Simulation summary

r²SCAN predicts that CsCa(N3)3·H2O [P-1, no. 2] has a bulk elastic modulus of 17 GPa.
r²SCAN predicts that Ce3As2N2 [C2/m, no. 12] has a bulk elastic modulus of 92 GPa.
r²SCAN gives MgSb2(PO4)2(OH)2 [P1, no. 1] a bulk elastic modulus of 34 GPa.
r²SCAN predicts that Ni4Ta2O9 [P-3c1, no. 165] has a bulk elastic modulus of 195 GPa.
r²SCAN predicts that MnIr8 [I4/mmm] has a bulk elastic modulus of 331 GPa.
r²SCAN gives Cs3OBr [Pm-3m, no. 221] a bulk elastic modulus of 17 GPa.
r2SCAN+rVV10 gives sodium hydrogen cyanamide (NaCN2H) [Pbcm, no. 57] a bulk elastic modulus of 34 GPa.
r²SCAN gives wurtzite gallium phosphide [P63mc, no. 186] a bulk elastic modulus of 87 GPa. In experiments on GaP (zincblende, F-43m), the bulk modulus is 88.7 GPa.
r²SCAN predicts that ordered Sr0.25Ca0.75O [R-3m, no. 166] has a bulk elastic modulus of 110 GPa.
r²SCAN predicts that SrCuSeF [P4/nmm, no. 129] has a bulk elastic modulus of 66 GPa.
r²SCAN predicts that Cs2RbScF6 [Fm-3m, no. 225] has a bulk elastic modulus of 36 GPa.
r2SCAN+U predicts that Ni2SnO4 [Fd-3m, no. 227] has a bulk elastic modulus of 185 GPa.